First-principles data

We ran DFT-PBE on Sc₃CoC₄ [Immm] and found that its formation enthalpy is -0.5 eV per atom. We ran SevenNet-l3i5 (machine-learned potential) on Al₅Co₂MnPtNi [Pm] and found that its formation enthalpy is -0.7 eV per atom. We ran SCAN on SnPbSi14 [P-42m] (remark: doubtful: it includes the strain energy of another functional's geometry) and found that its formation enthalpy is 0.1 eV per atom. We ran SevenNet-l3i5 (machine-learned potential) on Cd4SSeTe2 [P3m1] (P3m1 order with 10% unlike pairs) and found that its formation enthalpy is -0.5 eV per atom. When MgCuVO₄ [Cmcm] is calculated with PBE+U, the formation enthalpy is -2.2 eV per atom. We ran DFT (LDA) on manganese diselenide (MnSe₂) [Pa-3] and found that its formation enthalpy is -0.4 eV per atom. When Ba₂Zr₂Ti₃O₁₂ [R-3] is calculated with SevenNet-l3i5+D3(BJ) (machine-learned potential), the formation enthalpy is -3.1 eV per atom. We ran DFT-r2SCAN on Lu₂GeSiO₇ [Pm] (remark: doubtful: it includes the strain energy of another functional's geometry) and found that its formation enthalpy is -3.2 eV per atom.